Task: estimate the r2SCAN+rVV10 result for AgP2 [P21/c].
Answer: computed band-gap energy 0.85 eV

Task: estimate the HSE06 result for Cs2Pd3Te4 [Fmmm].
Answer: computed band-gap energy 1.28 eV

Task: estimate the HSE06 result for tetragonal PbSrSeS [P4/mmm].
Answer: computed band-gap energy 1.22 eV

Task: estimate the HSE06 result for triclinic Nb₄TiZr₃O₁₂N₄ [P1].
Answer: computed band-gap energy 2.90 eV

Task: estimate the HSE06 result for trigonal Cd₃Te₂S [P31m].
Answer: computed band-gap energy 1.20 eV

Q: What does HSE06 give for rhombohedral Ga₂BP₃N₈ [R3]?
A: The computed band-gap energy is 5.16 eV.

Task: estimate the HSE06 result for monoclinic SnCdCs₂Se₄ [C2/c].
Answer: computed band-gap energy 1.97 eV

Task: estimate the HSE06 result for rhombohedral Bi₂PbAl₉Sb₇Te [R3m].
Answer: computed band-gap energy 1.09 eV

Task: estimate the HSE06 result for tetragonal Ag₆SiO₈S [I4₁/amd].
Answer: computed band-gap energy 0.90 eV

Task: estimate the r2SCAN result for orthorhombic Au₂Pd₇Y₃ [Cmmm].
Answer: computed band-gap energy 0.00 eV

Q: What does DD-r2SCANH with spin-orbit coupling give for alpha-SrCN₂ [Pnma]?
A: The computed band-gap energy is 6.32 eV.

Q: What does HSE06 give for tetragonal PtCa₂H₂ [I4/mmm]?
A: The computed band-gap energy is 0.00 eV.

Task: estimate the r2SCAN+rVV10 result for orthorhombic Si₂O₃Se [Ima2].
Answer: computed band-gap energy 4.44 eV

Task: estimate the G0W0 with spin-orbit coupling result for orthorhombic Be₂GeSiN₄ [Pmn2₁].
Answer: computed band-gap energy 6.50 eV

Q: What does r2SCAN give for rhombohedral SnCu₃PdLu [R3m]?
A: The computed band-gap energy is 0.00 eV.

Q: What does r2SCAN+rVV10 give for cubic CdSrSi [F-43m]?
A: The computed band-gap energy is 0.74 eV.

Task: estimate the HSE06 result for PbFCl-type CaBrF.
Answer: computed band-gap energy 6.59 eV

Q: What does HSE06+D3 give for wurtzite ZnS?
A: The computed band-gap energy is 3.53 eV.
In experiments on it, the band gap is 3.91 eV (2H, 2 K, gap at Gamma).

Task: estimate the r2SCAN result for orthorhombic MoB [Pnma].
Answer: computed band-gap energy 0.00 eV
Measurements on MoB (β, Cmcm) find a band gap of 0 eV (metallic, no gap).

Q: What does r2SCAN give for cubic BePtGe [F-43m]?
A: The computed band-gap energy is 0.00 eV.

Q: What does r2SCAN+rVV10 give for triclinic Ag₄Ba₄Li₂K₂Po₃Te₉ [P1]?
A: The computed band-gap energy is 0.21 eV.

Task: estimate the r2SCAN result for monoclinic Mg₂Ge₃O₈ [C2/m].
Answer: computed band-gap energy 4.16 eV

Task: estimate the HSE06 result for tetragonal CdUPN [P4/nmm].
Answer: computed band-gap energy 0.51 eV

Q: What does HSE06 give for monoclinic ScYTe₂Se₂ [C2/c]?
A: The computed band-gap energy is 1.14 eV.